Calculated properties

When the initial uptake of dicarbonyl(methylcyclopentadienyl)(nitrosyl)molybdenum after the inhibitor acetylacetone (enol) (100 Pa; a full layer wherever it stays) on clean molybdenum (110) versus OH-terminated amorphous SiO$_{2}$ (4.1 OH/nm²) (precursor at 10 Pa) is calculated with transition-state theory on optB88-vdW//r2SCAN+rVV10 (no better than guessing on published processes) (remark: r2SCAN+rVV10 missed its lab check on sticking probabilities; first steps on ideal surfaces, not a film's selectivity; one patch of a glass that a learned potential made; the slab has a lower form; this approach missed its lab check on selectivity; uptake on Mo(110) is rough), the log10 of the relative uptake rate on Mo(110) versus SiO$_{2}$ at 250 °C is -14.4 and the log10 of the relative uptake rate on Mo(110) versus SiO$_{2}$ at 350 °C is -12.6.